Calculated properties

r2SCAN+rVV10 run on α-cristobalite SiO2(101) slab bearing 4.9 single silanols (≡Si-OH) per square nanometer of surface, band of the bend of OH bonded to Si (2 modes per cell) at the reacting site after the step O-MoCl4* + SiH4 → O-MoHCl3* + SiH3Cl (earlier: MoCl5 binds at O-H and loses Cl as HCl), 1.6 nm² surface cell (remark: noisy force constants; the product may have lower forms) finished: relative contribution of the named vibration to the band = 70 %
r2SCAN+rVV10 run on bare Ru(0001), band of the rock of CH2 bonded to C and two Ru (mixed with the twist of CH2 bonded to C and two Ru; wag of CH2 bonded to C and two Ru; the 2nd highest in wavenumber of 3 such; one mode per cell) at the reacting site after the step Et* → CH2=CH2* + H* (earlier: Et is adsorbed alone), 1.0 nm² cell (remark: the product may have lower forms) finished: relative contribution of the named vibration to the band = 58 %
r2SCAN+rVV10 run on hydroxylated monoclinic HfO2(-111) with terminal and bridging OH densities of 2.3 and 2.3 nm⁻² respectively, band of the skeletal bend at C bonded to Mo and O (mixed with the skeletal bend at Mo bonded to five C and O; skeletal bend at O bonded to C and Hf; the 4th highest in wavenumber of 4 such; one mode per cell) at the reacting site after the step Mo(CO)6 → Mo(CO)5* + CO, 1.3 nm² surface cell (remark: the product may have lower forms) finished: relative contribution of the named vibration to the band = 35 %
r2SCAN+rVV10 run on β-Si3N4(0001) surface terminated with 6.0 NH2 and 6.0 NH per nm², band of the bend of NH bonded to two Si (mixed with the torsion of NH2 bonded to Si; the lower in wavenumber of 2 such; one mode per cell) at the reacting site after the step N-H* + HfCl4 → N-HfCl3* + HCl, 1.5 nm² surface cell (remark: the product may have lower forms) finished: relative contribution of the named vibration to the band = 54 %